DFT results

NiCaO3 (space group R-3) | r2SCAN+U | volume 11.2 A^3/atom
Ga2Fe5Mn5 (space group C2/m) | r2SCAN | volume 13.0 A^3/atom
ZnB2O4 (space group R-3) | r2SCAN | volume 8.4 A^3/atom
LaIn3B4O12 (space group R32) | r2SCAN | volume 11.6 A^3/atom
Ga4Pt3Cs (space group P4/mmm) | r2SCAN | volume 23.0 A^3/atom
Pd3SrSe4 (space group Pm-3n) | r2SCAN | volume 22.1 A^3/atom
ordered inverse spinel MnMg2O4 | r2SCANh | volume 10.1 A^3/atom
Cu12Hg5BeIn12S30 (space group P1) | r2SCANh | volume 21.6 A^3/atom